{"formula": "CH_ads + O_ads → OH_ads + C_ads on the (321) surface of molybdenum", "xc": "harmonic transition-state theory on rev-vdW-DF2", "remark": "this method missed its lab check on barriers", "log₁₀(k1/s⁻¹), forward step, per site with θ = 1 for each adsorbed reactant, T = 200 °C": 0.3, "log₁₀(k1/s⁻¹), forward step, per site with θ = 1 for each adsorbed reactant, T = 300 °C": 2.5, "log₁₀(k1/s⁻¹), forward step, per site with θ = 1 for each adsorbed reactant, T = 400 °C": 4.1, "log10 kb (s⁻¹ per site, unit coverages) at 300 °C": 7.9}